First-principles data

| compound | symmetry | case | theory | remark | result |
|---|---|---|---|---|---|
| beta-Ga2O3 | C2/m | N on O's site, on the O site with 3 Ga neighbours at a mean 1.91 Å, net spin 1 μB at charge +2 and 0 μB at charge +1, in a metastable form at charge +1 | HISS + one-dimensional multiphonon theory with HSE06 coupling | the host also self-traps holes; the repulsion is overstated; such values missed their lab check badly, and real capture can be far faster | direct multiphonon hole capture cross-section at 300 K, charge state +1 4.6e-21 cm² |
| gas-phase ligand-exchange reaction BF<sub>3</sub> + BCl<sub>3</sub> → BClF<sub>2</sub> + BCl<sub>2</sub>F | - | - | PBE0-D3(BJ)//ωB97X-D3(BJ) | not checked against measurements | heat of reaction ΔH at 298 K 5.7 kJ mol⁻¹ |
| Sc<sub>2</sub>O<sub>3</sub> in the amorphous state | - | reaction Sc-O + H2O → Sc-OH + H-O of one molecule with one Sc-O bond, at one 2.14 Å bond picked as typical, with the attacked Sc bonded to 6 O, and the leaving O to 4 Sc at angles of 97°, 98° and 118° to the bond, before the molecule comes | r2SCAN+rVV10 | a learned potential made the glass | Bader atomic charge Q of the attacked scandium centre 2.07 e; Bader charge q(O) of the leaving atom -1.37 e |
| amorphous InGaZnO<sub>4</sub> quenched at 270 K/ps | - | O atom (bonded to 1 In and 2 Ga; 3.24 Å from the defect) at interstitial H (charge +1; as a hydroxyl; nearest metals Ga at 2.4 Å, Zn at 2.6 Å, Ga at 2.6 Å, In at 2.7 Å and In at 2.7 Å) | HSE06 on r2SCAN geometries | such values missed their lab check; a learned potential made the glass | ¹⁷O C_Q 4.94 MHz |
| (101)-oriented α-cristobalite SiO<sub>2</sub> with 2.4 O–TMS and 2.4 OH surface groups per 100 Å² | - | band of the antisymmetric Si-O stretch of O bonded to two Si (the higher in wavenumber of 2 such; one mode per cell), 1.6 nm² supercell | rev-vdW-DF2 | not checked against measurements; one of several forms of this termination | infrared intensity per cell for polarization perpendicular to the surface 580 km/mol |
| O-deficient, Ba-doped monoclinic Hf<sub>0.5</sub>Zr<sub>0.5</sub>O<sub>2</sub> (P21/c), 6.25% of cation sites holding Ba and 3.12% of O sites empty for charge neutrality | - | on a (001) polar-phase template at -2% epitaxial strain, in its own energetically favored orientation, one Hf<sub>15</sub>Zr<sub>15</sub>Ba<sub>2</sub>O<sub>62</sub> quasirandom configuration | r2SCAN+rVV10 | - | average Born effective charge of Ba 2.90 e; average Born effective charge of Hf 5.17 e; average Born effective charge of Zr 5.22 e; average Born effective charge of O -2.61 e |
| abstraction reaction WOCl<sub>4</sub> + SiCl<sub>3</sub> → WOCl<sub>3</sub> + SiCl<sub>4</sub> in the gas phase | - | - | CCSD(T)//ωB97X-D3(BJ) | the same calculation in ωB97M-V missed its lab check on transition metals' reaction enthalpies; strong spin-orbit coupling is left out | heat of reaction ΔH at 298 K -173.4 kJ mol⁻¹ |
| Cu<sub>2</sub>O | Pn-3m | Gd replacing Cu | r2SCAN with HSE06 band edges | a further charge may be stable | highest thermodynamically stable charge state 2 e; minimum stable charge state 1 e |
| bare ruthenium(0001) | - | methoxo(methyl)bis(methylcyclopentadienyl)hafnium adsorbed on a full inhibitor layer of acetic acid (bound by AcOH → C2H3O2* + ½ H2; 7.6 per nm²), less one molecule per cell,, 1.57 nm² surface unit cell | rev-vdW-DF2//r2SCAN+rVV10 | not checked against measurements | adsorption energy of the intact molecule, negative when bound -0.51 eV |
| unsupported (210) thin film of brookite-phase TiO<sub>2</sub> with 5 cation layers | - | Miller indices referred to a 9.2 × 5.4 × 5.1 Å cell, clean surface | LDA on r2SCAN+rVV10 geometries | not checked against measurements | γ<sub>surf</sub> (mean of both faces) 1.0 J/m²; size of the vacuum-level shift from one face to the other 0.00 eV |
| gaseous SiMe(OMe) | - | name: methoxo(methyl)silicon | ωB97M-V//ωB97X-D3(BJ) | - | Si 3p character of the vertically ionized orbital 38 %; Si 3s character of the vertically ionized orbital 27 %; C 2p character of the vertically ionized orbital 14 %; O 2p character of the vertically ionized orbital 10 %; H 1s character of the vertically ionized orbital 4 %; contribution from outside the free atoms' occupied shells to the orbital emptied by vertical ionisation 4 % |
| dimer-reconstructed Si(100)-(2×1) surface with each dimer atom capped by one H | - | etch step H2O2(g) → H2O (near the surface, with no covalent bond to it) + O (on its neighbour Si and the site's own Si), with the surface's Si-Si (the named bond) parted (the first reaction of H2O2 near the Si-Si back bond of (*Si)2SiF2; once the site has reacted with 1 HF), surface unit cell of 1.18 nm² | transition-state theory on HSE06-D3(BJ)//r2SCAN+rVV10 | r2SCAN+rVV10 missed its lab check on barriers; another bond may react more easily | log10 of the gas-surface reaction rate per open site in s⁻¹ at 1 Torr and 25 °C, gas phase as the initial state -7.8; log10 of the gas-surface reaction rate per open site in s⁻¹ at 1 Torr and 250 °C, gas phase as the initial state -3.6; log10 of the gas-surface reaction rate per open site in s⁻¹ at 1 Torr and 600 °C, gas phase as the initial state -1.1; log10 k (k in s⁻¹) at 25 °C, starting from the adsorbed state -1.3; log10 k (k in s⁻¹) at 250 °C, starting from the adsorbed state 4.4; log10 k (k in s⁻¹) at 600 °C, starting from the adsorbed state 7.5 |
| CCCH<sub>2</sub>CH(O)CC on W(110) | - | - | rev-vdW-DF2 | - | d<sub>min</sub>(C–W), adsorbate C to surface W 1.98 Å; d<sub>min</sub>(O–W), adsorbate O to surface W 2.12 Å; longest carbon-carbon bond length in the adsorbate 1.53 Å; C–O bond length in the adsorbate 1.48 Å |
| T-phase (P42/nmc) HfO<sub>2</sub> (101) film with 5 layers of metal ions and vacuum on both sides | - | Miller indices referred to a 3.6 × 3.6 × 5.2 Å cell, 5 H<sub>2</sub>O adsorbed per 45 Å² surface cell on each side | one-shot HSE06 on r2SCAN+rVV10 orbitals and geometries | not checked against measurements; it may have no barrier to the lower form; some molecules are loosely bound and turn easily; sensitive to the arrangement of H; only metastable; the k-mesh can miss a band edge | IP (average of both sides) 7.41 eV; EA (average of both surfaces) 1.29 eV; theoretical VBM–CBM gap (counting any surface states) 6.1 eV |
| *CH<sub>3</sub>C(O)CC(CH<sub>3</sub>)O + *O → *CH<sub>3</sub>C(O)CC(CH<sub>2</sub>)O + *OH on Mo(110) | - | - | harmonic transition-state theory on RPBE//rev-vdW-DF2 | - | log10 of the forward rate coefficient in s⁻¹ per surface site at 200 °C, for unit coverages of the reactants -4.4; log10 of the forward rate coefficient in s⁻¹ per surface site at 300 °C, for unit coverages of the reactants -1.6; log10 of the forward rate coefficient in s⁻¹ per surface site at 400 °C, for unit coverages of the reactants 0.4; 300 °C reverse rate constant per site at unit coverages, log10(k/s⁻¹) 8.5 |
| gas-phase ion-pair formation e⁻ + ZrCpBr → ZrCp⁺ + Br⁻ + e⁻ | - | - | CCSD(T)//ωB97X-D3(BJ) | not checked against measurements | minimum energy thermochemically required for the reaction at 0 K 7.21 eV |
| (31-41) twin boundary in hcp Re | - | - | RPBE | the same calculation in r2SCAN missed its lab check | E<sub>GB</sub> 1.533 J/m² |
| wurtzite GaN | P6<sub>3</sub>mc | at 300 K within the relaxation time approximation | PBEsol (partly with r2SCAN force constants) + Boltzmann transport (3- and 4-phonon and isotope scattering) | - | frequency below which phonons carry 10% of the heat 1.0 THz; frequency below which phonons carry 50% of the heat 3.3 THz; frequency below which phonons carry 90% of the heat 6.5 THz |
| BO on Ir(111) | - | - | rev-vdW-DF2 | - | net Bader charge of the adsorbate -0.07 e; work function change upon adsorption at one adsorbate per 1.03 nm² 0.75 eV; highest unscaled harmonic adsorbate frequency ω<sub>max</sub> 1632 1/cm |
| amorphous In-Ga-Zn oxide (In:Ga:Zn = 1:3:6) | - | Ga atom (neighbours O at 1.83, 1.84 and 1.92 Å; nearest metal Ga at 2.95 Å; 1.56 Å from the defect) with the most spin in its sphere at an O vacancy (charge +1; the missing O was bonded to 2 Ga and 1 Zn; nearest metals Ga at 1.5 Å, Ga at 1.6 Å, Zn at 3.0 Å, Zn at 3.1 Å and Zn at 3.5 Å) | LAK on r2SCAN geometries | a learned potential made the glass; this form is never the stable one in HSE06 | s contribution to the local spin moment in the PAW sphere 0.078 electrons; n<sub>p</sub>↑ − n<sub>p</sub>↓ within the atomic PAW sphere 0.084 electrons; d contribution to the atomic spin moment inside the PAW sphere 0.010 electrons |
| isolated Si⁰–Mn⁰ atom pair | - | putative electronic ground state | scalar-relativistic r2SCAN | - | highest occupied molecular orbital (HOMO) energy at r = 1.6 Å -4.32 eV; highest occupied molecular orbital (HOMO) energy at r = 1.8 Å -4.73 eV; highest occupied molecular orbital (HOMO) energy at r = 2 Å -5.06 eV |
| (0001) surface of β-Si<sub>3</sub>N<sub>4</sub> covered by 6.0 NH<sub>2</sub> and 6.0 NH per nm² | - | reaction N-H* + SiMe3(NC4H8) → N-SiMe3* + pyrrolidine (first ligand exchange), surface cell area 1.50 nm² | rev-vdW-DF2//r2SCAN+rVV10 | r2SCAN+rVV10 missed its lab check on barriers | barrier height referenced to the adsorbed state 1.59 eV; ΔE‡ measured from the infinitely separated reactants 1.03 eV; backward barrier from the adsorbed products 1.63 eV; overall activation energy, largest rise from any state to a later one, with desorption included 1.59 eV |
| water attack on the SiN_x model cluster Si(NH<sub>2</sub>)F<sub>2</sub>-NHSiH<sub>3</sub> in the aqueous phase with rupture of the Si–N bond | - | in neat water with 3 additional explicit waters, associative route | ωB97M-V/SMD//B3LYP-D4 | this method missed its lab check; probably overstates the barrier, as another protonated group would leave first; another path, with a much lower barrier, may be taken instead; ωB97M-V's Si-N barriers are far below those from measured etch rates | gas-phase electronic term ΔE‡_gas of the Gibbs energy of activation at 25 °C 36.4 kJ mol⁻¹; contribution of implicit solvation to the free energy of activation at 25 °C 23.7 kJ mol⁻¹; ZPE contribution to ΔG‡ at 25 °C -9.7 kJ mol⁻¹; finite-temperature enthalpy correction to the Gibbs free energy barrier (without ZPVE) at 25 °C -6.7 kJ mol⁻¹; entropic contribution (−TΔS‡) to the Gibbs free energy of activation at 25 °C 16.6 kJ mol⁻¹ |
| amorphous organosilica (SiCOH) with a quarter of its siloxane linkages replaced by Si-CH<sub>2</sub>-Si (represented by Si<sub>32</sub>C<sub>16</sub>O<sub>48</sub>H<sub>32</sub>) | - | reaction Si-O + H2 → Si-H + H-O of one molecule with one Si-O bond, at a typical Si–O–Si linkage of 138°, breaking bond 1.62 Å, target Si bonded to 3 O and 1 C, leaving O to 2 Si | rev-vdW-DF2 on r2SCAN+rVV10 geometries | the same calculation in r2SCAN+rVV10 missed its lab check on reaction energies; the glass is a bond-switching model | ΔE<sub>rxn</sub> (vs. free molecule + empty glass, negative = favourable) 1.81 eV |
| B-doped Si<sub>3</sub>Ge (P-4m2, 6.25% of Ge sites substituted, 7.5×10²⁰ cm⁻³) | - | ordered alloy supercell, periodic charge-neutral doping, pristine r2SCAN lattice constants, SOC not included | DFT-r2SCAN | the same calculation in HSE06 missed its lab check | theoretical ΔE<sub>g</sub> (undoped host, same hole density, jellium background) 0.016 eV; optical effective mass of the undoped host with the same number of holes in a jellium background 0.345 mₑ; unscreened plasma energy of the pristine host with as many holes and a uniform compensating background charge 1.74 eV |
| reactant complex of the gas-phase oxidative addition Rh(acac) + NH3 → RhH(acac)(NH2) | - | triplet; acac: acetylacetonate | PW6B95-D3(BJ)//ωB97X-D3(BJ) | not checked against measurements; a ground state's spin is unsure | enthalpy change from the free reactants at 298 K -103.8 kJ mol⁻¹ |
| reaction [TiF<sub>2</sub>(H<sub>2</sub>O)<sub>4</sub>]⁺ + F⁻ ⇌ [TiF<sub>3</sub>(H<sub>2</sub>O)<sub>3</sub>] + H<sub>2</sub>O in aqueous solution | - | - | r2SCAN-D4/SMD//B3LYP-D4 with 12 explicit outer waters | the same calculation in ωB97M-V/SMD missed its lab check; the method's mean absolute error on like measurements is 1.9 log units | log stability constant (log₁₀ K) at 25 °C 0.9 |
| a-In-Ga-O (cation ratio In:Ga = 3:1) | - | O atom (bonded to 2 In and 1 Ga; 2.92 Å from the defect) at an O vacancy holding one H (charge +1; as H on metal; the missing O was bonded to 2 In and 2 Ga; nearest metals Ga at 2.0 Å, In at 2.1 Å, Ga at 2.3 Å, In at 2.7 Å and Ga at 3.3 Å) | HSE06 on r2SCAN geometries | such values missed their lab check; a learned potential made the glass | ¹⁷O C_Q 6.17 MHz |
| the gas-phase reaction cyclo[C(CH3)(SiH3)CHCHCHCH] → cyclo[C(CH2)CHCHCHCH] + SiH4 | - | - | transition-state theory on ωB97M(2)//PBE0-D3(BJ) with Lindemann falloff | the same calculation in ωB97M-V missed its lab check on main-group rates | log10 of the pressure-dependent rate constant in s⁻¹ at 300 °C and 100 Pa of N<sub>2</sub> -14.4 |
| gaseous PdO(OH)⁺ | - | triplet, cation of: hydroxooxopalladium | ωB97X-D3(BJ) | - | Hirshfeld charge q(Pd) 0.85 e; Hirshfeld partial charge on the terminal oxygen bound to the central palladium -0.02 e; OH group charge (Hirshfeld) 0.16 e; Hirshfeld spin population on the Pd atom 1.27; Hirshfeld spin population on the terminal O atom bonded to the central Pd 1.57; Hirshfeld fragment spin population ρ<sub>spin</sub> of the hydroxo ligand -0.84 |
| gaseous Fe(C4H6)(CO)2⁻ | - | doublet, anion of: (butadiene)dicarbonyliron | ωB97X-D3(BJ) | - | lowest Hirshfeld spin population among the carbonyl ligands -0.11; highest Hirshfeld spin density on any one CO ligand -0.10 |
| two-dimensional NbOCl<sub>2</sub> monolayer with the NbOI<sub>2</sub>-type lattice | - | at +2% strain along the metal-oxygen chain axis with the other axis held, in a form with no polar shift, on the polar form's lattice | r2SCAN+rVV10 | not checked against measurements | energy relative to the polar phase 160.75 meV per 8-atom cell |